DFT results

Ga₂Al₃Sb₂As₃ (space group Cm)
functional: MACE-MPA-0+D3(BJ) (machine-learned potential)
formation energy: -0.25 eV per atom

TiMoS4 (space group Cm)
functional: PBE+D3(BJ)
formation energy: -1.09 eV per atom